Calculated properties

compound & symmetry & system & functional & remark & result \\
\hline
MgCu2In2S5 & Cm & (010) surface, 7.9 Å film & HSE06 & - & calculated smallest direct gap 1.752 eV \\
scheelite-type VLuO$_{4}$ & - & Cu substitutional on vanadium (Cu$_{V}$), 1 in 4 & r2SCAN+D3(BJ)-ATM & - & net spin moment of the cell 2 μB; largest spin moment on one atom 0.612 μB \\
NiPd$_{3}$ & I4/mmm & - & MEAM (force field) & - & volume 14.0 Å³ per atom \\
In$_{3}$Au$_{13}$ & P-6m2 & Cd substitutional on In (Cd$_{In}$) (site 1 of 2), 1 in 6 & HSE06 & doubtful: it includes the strain energy of another functional's geometry & substitution energy 0.00 eV \\
MoTi$_{2}$CrN$_{4}$ & P3m1 & Co substitutional on Cr (Co$_{Cr}$), 1 in 4 & PBEsol & - & substitution energy 2.13 eV \\
TaGaO$_{4}$(001) slab & C2/m & 6.4 Å film & PBEsol & - & surface energy 0.51 J/m² \\
Pb$_{25}$Na$_{2}$Se$_{27}$ & Immm & close pair & PBEsol & doubtful & interaction energy of the pair (negative for attraction) 0.536 eV \\
AuBa$_{2}$Sb & P4/mmm & - & WC & - & density of states within about 0.4 eV of the Fermi level 0.395 states/eV per atom \\
In3Ga3As5Sb & Pmm2 & P substituting for Sb, 1 in 4 & HISS & - & calculated widest gap near the Fermi level 0.910 eV; calculated gap between filled and empty levels 0.910 eV \\
Hg$_{2}$CdSeTe$_{2}$ & C2 & In substitutional on Hg (In$_{Hg}$) (next to 2 Se and 2 Te), 1 in 10 & PBEsol & - & lattice constant a 6.412 Å; lattice constant b 19.05 Å; lattice constant c 4.490 Å; mean distance from the doped site to its 4 nearest neighbours 2.756 Å; change in volume per atom 0.673 % \\
In$_{2}$PdHf$_{6}$ & P-62m & neutral Hf-on-In antisite defect (Hf$_{In}$), 27-atom cell, from the pure elements & PET-OMat-S (machine-learned potential) & - & defect formation energy 0.54 eV \\
half-Heusler PtTiGe & - & Se substitutional on Ti (Se$_{Ti}$), 1 in 8 & HSE06 & - & calculated widest gap near the Fermi level 1.376 eV; calculated gap between filled and empty levels 1.376 eV \\
LaRu2Sb2 & I4/mmm & - & MACE-MPA-0 (machine-learned potential) & - & volume 21.9 Å³ per atom \\
Cd$_{2}$GeAs$_{4}$ & Pnma & Ta substitutional on Cd (Ta$_{Cd}$), 1 in 8 & LDA & doubtful: it includes the strain energy of another functional's geometry & substitution energy 1.06 eV \\
CaAgAl6 & P4/mmm & - & LDA & - & density of states within about 0.4 eV of the Fermi level 0.269 states/eV per atom \\
PtIrYSi$_{2}$ & P4/nmm & neutral vacancy on the Si sublattice (V$_{Si}$) (5-fold site), 40-atom cell & r2SCAN & - & density of states within about 0.4 eV of the Fermi level 0.325 states/eV per atom \\